Computed values

[BEEF-vdW on rescaled rev-vdW-DF2 geometries] Si_Al in Al3Ti(110) (Al termination, depth 5.4 Å) (remark: the same calculation in rev-vdW-DF2 missed its lab check on pure metals): substitution energy of Si for Al relative to bulk Si and bulk Al = -0.14 eV